Formula  Symmetry  System  Theory  Valence band maximum below the vacuum level [eV]
Ga4SnO7  Pmn21  (210) surface  r2SCAN  6.39
Sr2PI  R-3m  (0001) surface  r2SCAN  4.93
CaLu2O4  Pnma, #62  (001) surface plane  r2SCAN  5.60
Ca2CuO3  Immm, #71  (001) surface plane  r2SCAN  3.21